When CuPt-ordered In<sub>0.5</sub>Ga<sub>0.5</sub>As is calculated with CHGNet 0.3.0 (machine-learned potential), the lowest optical phonon at the zone centre (negative if imaginary) is 27.51 cm⁻¹. When Ge<sub>2</sub>AlTaO<sub>6</sub> in Fm-3m is calculated with MACE-MPA-0 (machine-learned potential), the lowest optical phonon at the zone centre (negative if imaginary) is -234.4 cm⁻¹. We ran GFN1-xTB (tight binding) on cooperite (platinum monosulfide) (biaxial ε<sub>∥</sub> = -1%, (001) plane) (remark: doubtful: it relaxed to a cell whose proportions differ from the given one's by over 8%) and found that its lowest optical phonon at the zone centre (negative if imaginary) is 75.67 cm⁻¹. When Li<sub>6</sub>NBr<sub>3</sub> in Fm-3m (external pressure of 8 GPa) is calculated with PBEsol, the lowest optical phonon at the zone centre (negative if imaginary) is -206.2 cm⁻¹. We ran MACE-MPA-0 (machine-learned potential) on TiV<sub>2</sub>Si<sub>2</sub>C<sub>5</sub> in R3m and found that its lowest optical phonon at the zone centre (negative if imaginary) is 98.25 cm⁻¹. We ran PET-MAD-S 1.6 (machine-learned potential) on rutile ruthenium(IV) oxide (under uniaxial strain of -0.5% in the [001] direction) and found that its lowest optical phonon at the zone centre (negative if imaginary) is 168.4 cm⁻¹. We ran PET-OMat-S (machine-learned potential) on ScBN2 in P3m1 and found that its lowest optical phonon at the zone centre (negative if imaginary) is -59.76 cm⁻¹. We ran GFN1-xTB (tight binding) on InAlPAs in R3m ((0001) plane strained biaxially by +3%, remaining dimensions unchanged) and found that its lowest optical phonon at the zone centre (negative if imaginary) is 34.16 cm⁻¹.